Simulation summary

We ran r²SCAN on a hydroxyl's H at interstitial H (charge +1) in amorphous multicomponent oxide with In, Ga and Zn cations in a mole ratio of 1:1:2 (remark: such values missed their lab check, which had only other elements; a learned potential made the glass; some sites include a lasting rearrangement of the glass) and found that its arithmetic mean of the ²H C_Q magnitudes at the 3 sites where the O carrying the H is bound to 1 In and 1 Ga is 0.216 MHz, its size of the quadrupole coupling C_Q of ²H (mean over the 3 sites where its O is bonded to 1 In, 1 Ga and 1 Zn) is 0.217 MHz, its arithmetic mean of the ²H C_Q magnitudes at the 9 sites where the O carrying the H is bound to 1 In and 2 Zn is 0.226 MHz and its ⟨abs(C_Q)⟩ of ²H over 3 sites whose O is bonded to 3 Zn is 0.259 MHz.

We ran r²SCAN on a hydroxyl's H at interstitial H (charge +1) in indium gallium oxide (amorphous, 1 In per 1 Ga) (remark: such values missed their lab check, which had only other elements; a learned potential made the glass; some sites include a lasting rearrangement of the glass) and found that its absolute ²H quadrupole coupling constant C_Q, averaged over 32 sites is 0.222 MHz, its lowest absolute value of C_Q(²H) across 32 sites is 0.055 MHz, its max abs(C_Q) for ²H over 32 sites is 0.297 MHz, its site-to-site variation in the absolute ²H quadrupole coupling constant C_Q (1σ, 32 sites) is 0.057 MHz, its ⟨abs(C_Q)⟩ of ²H over 5 sites whose O is bonded to 2 In is 0.252 MHz and its arithmetic mean of the ²H C_Q magnitudes at the 9 sites where the O carrying the H is bound to 2 In and 1 Ga is 0.210 MHz.

When a hydroxyl's H at interstitial H (charge +1) in gallium zinc oxide (amorphous, 1 Ga per 1 Zn) is calculated with HSE06 on r2SCAN geometries (remark: such values missed their lab check, which had only other elements; a learned potential made the glass; some sites include a lasting rearrangement of the glass), the absolute ²H quadrupole coupling constant C_Q, averaged over 32 sites is 0.233 MHz, the lowest absolute value of C_Q(²H) across 32 sites is 0.121 MHz, the max abs(C_Q) for ²H over 32 sites is 0.306 MHz, the site-to-site variation in the absolute ²H quadrupole coupling constant C_Q (1σ, 32 sites) is 0.049 MHz, the ⟨abs(C_Q)⟩ of ²H over 6 sites whose O is bonded to 2 Ga is 0.200 MHz and the arithmetic mean of the ²H C_Q magnitudes at the 12 sites where the O carrying the H is bound to 1 Ga and 1 Zn is 0.247 MHz.

When a hydroxyl's H at interstitial H (charge +1) in amorphous In-Ga-Zn oxide (In:Ga:Zn = 1:3:6) is calculated with r²SCAN (remark: such values missed their lab check, which had only other elements; a learned potential made the glass; some sites aren't minima in HSE06; some sites include a lasting rearrangement of the glass), the absolute ²H quadrupole coupling constant C_Q, averaged over 31 sites is 0.227 MHz, the lowest absolute value of C_Q(²H) across 31 sites is 0.138 MHz, the max abs(C_Q) for ²H over 31 sites is 0.306 MHz, the site-to-site variation in the absolute ²H quadrupole coupling constant C_Q (1σ, 31 sites) is 0.051 MHz, the arithmetic mean of the ²H C_Q magnitudes at the 7 sites where the O carrying the H is bound to 1 Ga and 1 Zn is 0.231 MHz and the arithmetic mean of the ²H C_Q magnitudes at the 3 sites where the O carrying the H is bound to 1 Ga and 2 Zn is 0.250 MHz.

When an H on metal at an O vacancy holding one H (charge -1; with two electrons trapped on metals) in reduced-density amorphous InGaZnO₄ (ρ = 5.24 g cm⁻³) is calculated with LAK on r2SCAN geometries (remark: such values missed their lab check, which had only other elements; a learned potential made the glass; some sites may ionize in a larger cell; some sites include a lasting rearrangement of the glass; most sites are probably less stable than at charge +1), the absolute ²H quadrupole coupling constant C_Q, averaged over 30 sites is 0.069 MHz, the lowest absolute value of C_Q(²H) across 30 sites is 0.042 MHz, the max abs(C_Q) for ²H over 30 sites is 0.098 MHz, the site-to-site variation in the absolute ²H quadrupole coupling constant C_Q (1σ, 30 sites) is 0.015 MHz and the size of the quadrupole coupling C_Q of ²H, mean over the 10 sites where it's bonded to 1 Ga and 1 Zn is 0.073 MHz.

When a hydroxyl's H at interstitial H (charge -1; with two electrons trapped on metals) in amorphous multicomponent oxide with In, Ga and Zn cations in a mole ratio of 1:2:1 is calculated with r²SCAN (remark: such values missed their lab check, which had only other elements; a learned potential made the glass; some sites may ionize in a larger cell; most sites include a lasting rearrangement of the glass; most sites are probably less stable than at charge +1), the arithmetic mean of the ²H C_Q magnitudes at the 5 sites where the O carrying the H is bound to 2 In and 1 Ga is 0.247 MHz.

We ran r²SCAN on an H on metal at an O vacancy holding one H (charge +1) in amorphous multicomponent oxide with In, Ga and Zn cations in a mole ratio of 5:1:6 (remark: such values missed their lab check, which had only other elements; a learned potential made the glass; some sites include a lasting rearrangement of the glass) and found that its absolute ²H quadrupole coupling constant C_Q, averaged over 21 sites is 0.055 MHz, its lowest absolute value of C_Q(²H) across 21 sites is 0.031 MHz, its max abs(C_Q) for ²H over 21 sites is 0.080 MHz, its site-to-site variation in the absolute ²H quadrupole coupling constant C_Q (1σ, 21 sites) is 0.013 MHz, its average absolute quadrupolar coupling constant C_Q of H-2, 3 sites bonded to 2 In is 0.054 MHz and its size of the quadrupole coupling C_Q of ²H, mean over the 3 sites where it's bonded to 2 In and 1 Zn is 0.044 MHz.